Simulation summary

When SnZrHfSiO$_8$ [#47] (+4.5% [010]/[100] shear strain) is calculated with HSE06@PBE, the calculated E$_g$ is 3.64 eV.

When a 2D slab of MoSe$_2$ is calculated with HSE06@PBE, the calculated E$_g$ is 1.93 eV.

We ran GW (G0W0 from PBE) on Cs$_3$BrI$_2$ [#123] and found that its calculated E$_g$ is 5.97 eV.

We ran HSE06@PBE on ReTlS$_4$ [#141] (3 GPa) and found that its calculated E$_g$ is 1.12 eV.

We ran HSE06@PBE on PbCaSb4O12 [P-31m] and found that its calculated E$_g$ is 3.73 eV.

We ran LDA on Sb$_2$RuAlO$_6$ [#12] (12 GPa) and found that its calculated E$_g$ is 0.00 eV.

When Al6Ga2P7N [Cm] (+4.5% shear strain between [001] and [010]) is calculated with HSE06@PBE, the calculated E$_g$ is 1.31 eV.

We ran PBEsol on delta′-Ti$_2$N ((001) biaxial strain, ε$_∥$ = +2%, ε$_⊥$ = 0) and found that its calculated E$_g$ is 0.00 eV.